## Mg4SnTaN6 (C2, monoclinic)
DFT (r2SCAN) results
ΔH_f: -0.82 eV per atom

## Mo3S7Br4 (R-3m, rhombohedral)
r²SCAN+D4 results
ΔH_f: -0.69 eV per atom

## Li2Hf2Ti2O9 (P-3c1, trigonal)
DFT (r2SCAN) results
ΔH_f: -3.26 eV per atom

## MgAu2HfO4 (P2/m, monoclinic)
DFT (r2SCAN) results
ΔH_f: -2.13 eV per atom

## MnIr2 (Cmcm, orthorhombic)
DFT (r2SCAN) results
ΔH_f: -0.22 eV per atom

## Ti4MoB2HTe (I4/mcm, tetragonal)
DFT (PBEsol) results
ΔH_f: -0.73 eV per atom

## Pd5Cd (C2/m, monoclinic)
DFT (LDA) results
ΔH_f: -0.17 eV per atom

## Ga4SbAs3 (P-43m, cubic)
r²SCAN+rVV10 results
ΔH_f: -0.35 eV per atom

## Pd11Ag24Sb (Cm)
DFT (r2SCAN) results
ΔH_f: -0.07 eV per atom

## KW19N30 (P-62m, hexagonal)
DFT (r2SCAN) results
ΔH_f: -0.49 eV per atom

## BaSrBiScO6 (R3, rhombohedral)
DFT (r2SCAN) results
ΔH_f: -2.66 eV per atom

## MoB2O6 (Pnma)
DFT (r2SCAN) results
ΔH_f: -2.29 eV per atom

## La2O3 (lanthanum sesquioxide) (C2/m, monoclinic)
DFT (r2SCAN) results
ΔH_f: -3.60 eV per atom
expt.: La2O3 (P-3m1): formation enthalpy = -1794.1 kJ/mol (298 K)

## AgIn3As2Se2 (P-4m2, tetragonal)
HSEsol results
ΔH_f: -0.43 eV per atom

## SrSeO4 (Ia-3d)
DFT (PBEsol) results
ΔH_f: -1.66 eV per atom
expt.: SrSeO4 (P21/c): formation enthalpy = -1152.7 kJ/mol (single crystal, 298.15 K, derived via ionic enthalpies, possible systematic error, solution calorimetry and solubility)

## Ge2TeSe (Pmc21)
optB86b-vdW results
ΔH_f: -0.14 eV per atom

## Lu15W8TcO48 (P2, monoclinic)
DFT (r2SCAN) results
ΔH_f: -3.17 eV per atom

## V3O (P4/nmm)
DFT (r2SCAN) results
ΔH_f: -1.14 eV per atom

## Rb2Ir2PtGe3 (Cmcm, orthorhombic)
DFT (r2SCAN) results
ΔH_f: -0.37 eV per atom

## Pt3Cu2B (Cmcm, orthorhombic)
r²SCAN+D4 results
ΔH_f: -0.21 eV per atom

## V5Mn4Fe2 (I4/mmm, tetragonal)
DFT (r2SCAN) results
ΔH_f: -0.20 eV per atom

## LaPd2Ge (Pnma, orthorhombic)
DFT (r2SCAN) results
ΔH_f: -0.91 eV per atom

## Cu3Zn2SbO6 (C2/m, monoclinic)
hybrid DFT (HSE06) results
ΔH_f: -1.14 eV per atom

## BiCuO2 (P2_1/m, monoclinic)
r²SCAN+U results
ΔH_f: -1.00 eV per atom